Computed values

Task: estimate the r2SCAN ΔSCF result for a complex of an interstitial hydrogen atom and a vacant aluminum site (H_i–Vac_Al) in alpha-Al2O3 (R-3c) (charge -2, atom: Al with 6 O at 1.84 to 1.98 Å, 2.5 Å from the defect) (remark: such values missed their lab check, which had only other elements).
Answer: Al 2p binding energy shift with respect to the pristine bulk -1.42 eV, initial-state contribution to the Al 2p core-level shift relative to the perfect crystal -1.46 eV and final-state term of the Al 2p CLS (referenced to the defect-free bulk) 0.04 eV